DFT results

r2SCAN+SOC run on Nb2Be17 in R-3m, no. 166, electron transport (remark: The undoped crystal's own electrons and holes change the coefficient by 10 μV/K or more up to 10²¹ per cm³ at 300 K, up to 10²¹ at 600 K and up to 10²¹ at 900 K, and the second set's often at heavier doping and lower temperature too. Those values, of which some even have their sign reversed, hang on the overlap, and on giving electrons and holes the same relaxation time) finished: Seebeck coefficient S at T = 600 K and doping concentration 1e+18 cm⁻³ = 8 μV/K, Seebeck coefficient S at T = 600 K and doping concentration 1e+19 cm⁻³ = 8 μV/K, Seebeck coefficient S at T = 600 K and doping concentration 1e+20 cm⁻³ = 8 μV/K, Seebeck coefficient S at T = 600 K and doping concentration 1e+21 cm⁻³ = 13 μV/K
r2SCAN+SOC run on RuBi4I2 in I4/m, no. 87, electron transport (remark: The undoped crystal's own electrons and holes change the coefficient by 10 μV/K or more up to 10¹⁸ per cm³ at 600 K and up to 10¹⁹ at 900 K, and the second set's often at heavier doping and lower temperature too. Those values hang on the gap, and on giving electrons and holes the same relaxation time. r2SCAN usually makes a gap too narrow. HSE06 gives these bands a gap of 0.83 eV) finished: Seebeck coefficient S at T = 600 K and doping concentration 1e+18 cm⁻³ = -492 μV/K, Seebeck coefficient S at T = 600 K and doping concentration 1e+19 cm⁻³ = -422 μV/K, Seebeck coefficient S at T = 600 K and doping concentration 1e+20 cm⁻³ = -236 μV/K, Seebeck coefficient S at T = 600 K and doping concentration 1e+21 cm⁻³ = -69 μV/K
r2SCAN+SOC run on TiPtSi in F-43m, no. 216, holes (remark: The undoped crystal's own electrons and holes change the coefficient by 10 μV/K or more up to 10¹⁹ per cm³ at 900 K, and the second set's often at heavier doping and lower temperature too. Those values hang on the gap, and on giving electrons and holes the same relaxation time. HSE06 gives these bands a gap of 1.55 eV) finished: Seebeck coefficient S at T = 600 K and doping concentration 1e+18 cm⁻³ = 706 μV/K, Seebeck coefficient S at T = 600 K and doping concentration 1e+19 cm⁻³ = 510 μV/K, Seebeck coefficient S at T = 600 K and doping concentration 1e+20 cm⁻³ = 314 μV/K, Seebeck coefficient S at T = 600 K and doping concentration 1e+21 cm⁻³ = 141 μV/K
HSE06+SOC run on K2NaGaP2 in Ibam, no. 72, holes finished: Seebeck coefficient S at T = 600 K and doping concentration 1e+18 cm⁻³ = 765 μV/K, Seebeck coefficient S at T = 600 K and doping concentration 1e+19 cm⁻³ = 566 μV/K, Seebeck coefficient S at T = 600 K and doping concentration 1e+20 cm⁻³ = 370 μV/K, Seebeck coefficient S at T = 600 K and doping concentration 1e+21 cm⁻³ = 183 μV/K
r2SCAN+SOC run on AgScSe2 in P-3m1, no. 164, holes (remark: The undoped crystal's own electrons and holes change the coefficient by 10 μV/K or more up to 10¹⁸ per cm³ at 900 K, and the second set's often at heavier doping and lower temperature too. Those values hang on the gap, and on giving electrons and holes the same relaxation time. r2SCAN usually makes a gap too narrow. HSE06 gives these bands a gap of 1.38 eV) finished: Seebeck coefficient S at T = 600 K and doping concentration 1e+18 cm⁻³ = 486 μV/K, Seebeck coefficient S at T = 600 K and doping concentration 1e+19 cm⁻³ = 299 μV/K, Seebeck coefficient S at T = 600 K and doping concentration 1e+20 cm⁻³ = 182 μV/K, Seebeck coefficient S at T = 600 K and doping concentration 1e+21 cm⁻³ = 121 μV/K
r2SCAN+SOC run on orthorhombic Sb2Se3 in Pnma, no. 62, electron transport (remark: The undoped crystal's own electrons and holes change the coefficient by 10 μV/K or more up to 10¹⁸ per cm³ at 900 K, and the second set's often at heavier doping and lower temperature too. Those values hang on the gap, and on giving electrons and holes the same relaxation time. r2SCAN usually makes a gap too narrow. HSE06 gives these bands a gap of 1.31 eV) finished: Seebeck coefficient S at T = 600 K and doping concentration 1e+18 cm⁻³ = -592 μV/K, Seebeck coefficient S at T = 600 K and doping concentration 1e+19 cm⁻³ = -394 μV/K, Seebeck coefficient S at T = 600 K and doping concentration 1e+20 cm⁻³ = -201 μV/K, Seebeck coefficient S at T = 600 K and doping concentration 1e+21 cm⁻³ = -55 μV/K
r2SCAN+SOC run on barytocalcite BaCa(CO3)2, electron transport finished: Seebeck coefficient S at T = 600 K and doping concentration 1e+18 cm⁻³ = -700 μV/K, Seebeck coefficient S at T = 600 K and doping concentration 1e+19 cm⁻³ = -502 μV/K, Seebeck coefficient S at T = 600 K and doping concentration 1e+20 cm⁻³ = -307 μV/K, Seebeck coefficient S at T = 600 K and doping concentration 1e+21 cm⁻³ = -129 μV/K
HSE06+SOC run on Ag3VSe2S2 in Cmm2, no. 35, holes finished: Seebeck coefficient S at T = 600 K and doping concentration 1e+18 cm⁻³ = 635 μV/K, Seebeck coefficient S at T = 600 K and doping concentration 1e+19 cm⁻³ = 439 μV/K, Seebeck coefficient S at T = 600 K and doping concentration 1e+20 cm⁻³ = 259 μV/K, Seebeck coefficient S at T = 600 K and doping concentration 1e+21 cm⁻³ = 111 μV/K